Simulation summary

With r2SCAN, we obtain for orthorhombic LaMg<sub>7</sub>Cu<sub>5</sub> in Imm2 a La 5d PDOS at E<sub>F</sub> (states/eV/La atom) of 1.91, a La 4f PDOS at E<sub>F</sub> (states/eV/La atom) of 0.10 and a Cu 3d PDOS at E<sub>F</sub> (states/eV/Cu atom) of 0.088. With r2SCAN, we obtain for W2SeS3 in P-6m2 a r2SCAN-calculated gap in the absence of spin-orbit effects of 1.07 eV. Calculations on orthorhombic La<sub>3</sub>AlSe<sub>6</sub> in Cmc2<sub>1</sub> with r2SCAN+rVV10 shifted to the HSE06 gap yield a theoretical energy difference ΔE (absorption onset minus band gap) of 0.24 eV, a photon energy hν at the 10 per micron onset of direct absorption of 3.43 eV, a direct contribution to the absorption coefficient at 589 nm of 0.00 per μm and a limiting efficiency of a 0.5-micrometre-thick solar cell based on the direct absorption spectrum of 6.5 %. With r2SCAN, we obtain for CuIn4SbS8 in R3m an interband transition threshold of 1.61 eV, a solar absorptivity of the opaque material of 71 %, a daylight transmission at 10 nm thickness of 55 %, a spectral width of the hyperbolic regime of 0.00 eV and an interband ε<sub>2</sub> averaged over 800–2500 nm of 0.45. Calculations on monoclinic MoNiIr in P2<sub>1</sub>/m with r2SCAN yield a single-crystal elastic constant C46 of -10.8 GPa. With r2SCAN shifted to the HSE06 gap, we obtain for monoclinic BiTi<sub>2</sub>TaO<sub>8</sub> in C2/m a RI (long-wavelength limit) of 2.29, a clamped-ion dielectric permittivity ε(∞) of 5.26, a refractive index at 589 nm of 2.39, a long-wavelength Δn of 0.188, a double refraction for 589 nm light of 0.212 and a ν<sub>d</sub> of 19. Calculations on TaFe5 in F-43m with r2SCAN yield an avg. Bader charge (Ta) of 1.05 e and an avg. Bader charge (Fe) of -0.21 e. With r2SCAN, we obtain for rhombohedral Na<sub>3</sub>Ag<sub>3</sub>W<sub>2</sub>O<sub>6</sub>F<sub>6</sub> in R-3 a principal EFG component V<sub>zz</sub> at the W site of 18.5 ×10²¹ V/m², an EFG asymmetry parameter η at the W site of 0.00, a principal EFG component V<sub>zz</sub> at the O site of -1.46 ×10²¹ V/m², an EFG asymmetry parameter η at the O site of 0.54, an O NQCC (absolute value) of 0.905 MHz and a highest-frequency O NQR line of 0.258 MHz. Calculations on tetragonal Cr<sub>4</sub>Mn<sub>5</sub>Al in P4/mmm with r2SCAN yield a volume per atom of 14.2 Å3/atom. With r2SCAN shifted to the HSE06 gap, we obtain for orthorhombic CaSeO<sub>3</sub> in Pnma a RI at 589 nm (along a) of 1.75, a RI at 589 nm (along b) of 1.90 and a refractive index along the c axis at 589 nm of 1.90. With r2SCAN+rVV10, we obtain for monoclinic Ge<sub>2</sub>IBr<sub>3</sub> in C2/m an in-plane m<sub>e</sub>* of 0.31 m₀, a m*<sub>DOS</sub> (electrons) of 0.57 m₀, an effective density of states at the conduction band edge at 300 K of 1.1e+19 cm^-3, an energy difference between the first and second conduction bands of 0.49 eV, a hole effective mass m<sub>h</sub>* of 1.7 m₀ and a hole effective mass parallel to the layers of 1.6 m₀. Calculations on monoclinic FeNbSe<sub>2</sub> in P2<sub>1</sub>/c with r2SCAN+rVV10 yield a slope of ln(magnetic moment) vs. ln(volume) of 0.41 and a B of 33.5 GPa. Calculations on hexagonal UCoAl in P-62m with r2SCAN yield a NN Co–Al separation of 2.51 angstrom and a NN U–Co separation of 2.80 angstrom. With r2SCAN+U, we obtain for rhombohedral Pu<sub>7</sub>O<sub>12</sub> in R-3 a worst-axis ρ<sub>0λ</sub> of 187 ×10⁻¹⁶ Ω m² and a spin polarization of the current of 100 %. Calculations on triclinic C<sub>8</sub>H<sub>11</sub>N<sub>5</sub>O<sub>4</sub> in P-1 with r2SCAN+rVV10 yield an effective mass of electrons at an angle of 27° to the normal of the (100) plane of 4.5 m₀ and a m<sub>e</sub>* at 2° from [11−1] of 8.5 m₀. Calculations on Ag2MnAuCl8 in P-1 with HSE06 yield a theoretical minimum direct energy gap of 1.19 eV and a theoretical E<sub>g</sub> (with SOC) of 1.12 eV. With r2SCAN, we obtain for BaMg6Ga4 in P-6m2 a formation energy from the elements of -0.27 eV per atom. Calculations on orthorhombic GdCuO<sub>3</sub> in Pnma with r2SCAN yield a Gd 5d PDOS per atom integrated over occupied states of 1.2, a DOS-weighted average of E − E<sub>VBM</sub> over occupied Gd 5d states of -2.89 eV, a Gd 4f PDOS per atom integrated over occupied states of 7.1, a DOS-weighted average of E − E<sub>VBM</sub> over occupied Gd 4f states of -2.36 eV, a Cu 3d PDOS per atom integrated over occupied states of 9.0 and a DOS-weighted average of E − E<sub>VBM</sub> over occupied Cu 3d states of -2.98 eV. Calculations on trigonal CsCrGe<sub>2</sub>Cl<sub>8</sub> in P-3 with r2SCAN+U+rVV10 yield a theoretical electronic band gap of 2.17 eV. With r2SCAN+U, we obtain for double perovskite Ba2MnMoO6 in Fm-3m an avg. Bader charge (Ba) of 1.61 e, an avg. Bader charge (Mn) of 1.57 e, an avg. Bader charge (Mo) of 2.88 e and an avg. Bader charge (O) of -1.28 e. With r2SCAN+rVV10, we obtain for trigonal W<sub>2</sub>MoSe<sub>4</sub>S<sub>2</sub> in P3m1 a S 3p PDOS per atom integrated over occupied states of 4.3 and a DOS-weighted average of E − E<sub>VBM</sub> over occupied S 3p states of -4.31 eV. With r2SCAN, we obtain for tetragonal Ca<sub>2</sub>Pt<sub>4</sub>SnSb<sub>3</sub> in P-4m2 a Ca 3d PDOS at E<sub>F</sub> (states/eV/Ca atom) of 0.34, a Pt 5d PDOS at E<sub>F</sub> (states/eV/Pt atom) of 0.36, a Sn 5s PDOS at E<sub>F</sub> (states/eV/Sn atom) of 0.16, a Sn 5p PDOS at E<sub>F</sub> (states/eV/Sn atom) of 0.35, a Sb 5s PDOS at E<sub>F</sub> (states/eV/Sb atom) of 0.070 and a Sb 5p PDOS at E<sub>F</sub> (states/eV/Sb atom) of 0.47. With r2SCAN, we obtain for BaSrPd2 in Pmc21 a −ε<sub>1</sub>/ε<sub>2</sub> at 633 nm of 0.00, a solar absorptivity of the opaque material of 51 %, a daylight transmission at 10 nm thickness of 41 %, a spectral width of the hyperbolic regime of 0.00 eV and an interband ε<sub>2</sub> averaged over 800–2500 nm of 28. Calculations on rhombohedral AgUSe<sub>3</sub> in R-3 with r2SCAN+rVV10 yield an effective mass of conduction electrons within the a–b plane of 10 m₀ and an effective electron mass in the c direction of 6.2 m₀. With r2SCAN, we obtain for TaW3Mo8 in Immm a worst-axis ρ<sub>0λ</sub> of 8.75 ×10⁻¹⁶ Ω m². Calculations on trigonal Y<sub>3</sub>Cu<sub>2</sub>Au in P-3m1 with r2SCAN yield a volume-normalised absorption cross-section of a small spherical particle in water over 400–700 nm of 30 μm²/μm³ and a volume-normalised absorption cross-section of a small spherical particle in water over 700–1350 nm of 6.3 μm²/μm³. With r2SCAN + SOC, we obtain for orthorhombic CaCuScSeS<sub>2</sub> in Cmcm a hole-band spin splitting of 0.00 meV, a coefficient α of the SOC-induced valence-band spin splitting of 0.00 eV Å, a spin splitting Δ<sub>CB</sub> of 0.00 meV and a spin-splitting coefficient α<sub>CB</sub> of 0.00 eV Å. Calculations on CaTi4(PO4)6 in R-3 with r2SCAN + SOC yield a hole-band spin splitting of 0.00 meV, a coefficient α of the SOC-induced valence-band spin splitting of 0.00 eV Å, a spin splitting Δ<sub>CB</sub> of 0.00 meV and a spin-splitting coefficient α<sub>CB</sub> of 0.00 eV Å. Calculations on monoclinic C<sub>14</sub>H<sub>21</sub>NO<sub>3</sub> in P2<sub>1</sub> with r2SCAN+rVV10 yield a formation energy from the elements of -0.28 eV per atom. Calculations on monoclinic Sc<sub>6</sub>PTe<sub>5</sub> in C2/m with r2SCAN yield a theoretical electronic band gap of 0.00 eV. With r2SCAN+rVV10, we obtain for ReCl5 in P21/c a Re 5d PDOS at E<sub>F</sub> (states/eV/Re atom) of 1.43 and a Cl 3p PDOS at E<sub>F</sub> (states/eV/Cl atom) of 0.29. With r2SCAN, we obtain for tetragonal TiTa<sub>5</sub>Mo<sub>4</sub> in P4/mmm a net spin moment of 0.00 Bohr magnetons per atom.